Computed values

| compound | system | method | remark | chemical shift of the O K absorption edge onset vs. the same atom with the defect absent [eV] | O K-edge absorption centroid shift relative to the same atom without the defect [eV] |
|---|---|---|---|---|---|
| amorphous In-Ga-Zn oxide (In:Ga:Zn = 1:4:1) | O atom (of a hydroxyl; neighbours Ga at 2.01 Å (which has 5 O), Ga at 2.12 Å (6 O), In at 2.26 Å (5 O); H at 0.989 Å; 0.99 Å from the defect) at interstitial H (charge +1; as a hydroxyl; nearest metals Ga at 2.4 Å, Ga at 2.5 Å, Ga at 2.6 Å, Ga at 2.6 Å and In at 2.7 Å) | LAK with a full core hole on r²SCAN geometries | such values missed their lab check; a learned potential made the glass | 2.11 | 1.19 |